DFT results

crystal, system, functional, remark, "E_surf (mean of both faces, relative to the crystal and free H2O at 0 K) [J/m^2]", ΔE vs. bulk WZ (P63mc) + free H2O at 0 K [meV per cation]
(0001) slab in vacuum with 3 cation layers cleaved from bulk wurtzite GaN (space group P6_3mc), "2×2 surface unit cell (35 Å²) with 3 each of OH⁻ and H⁺ adsorbed on the positive and negative sides, respectively", HSE06 on r2SCAN+rVV10 geometries, not checked against measurements, 0.23, 82.2